{"formula": "Ti₂Hf₂S₄TeSe₃", "case": "two-dimensional crystal, uniaxially strained by +1.5% along a shortest lattice vector, transverse dimensions unchanged", "xc": "revPBE", "remark": "doubtful", "ionization energy [eV]": 5.39}
{"formula": "CuF₂", "case": "two-dimensional crystal, +1.2% equibiaxial in-plane strain", "xc": "PBEsol+U", "ionization energy [eV]": 8.79}
{"formula": "BiSbTe₃", "case": "two-dimensional crystal, +1.5% equibiaxial in-plane strain", "xc": "WC", "ionization energy [eV]": 5.25}
{"formula": "GeBi2STe3", "case": "sheet", "xc": "DFT (r2SCAN)", "remark": "doubtful", "ionization energy [eV]": 5.41}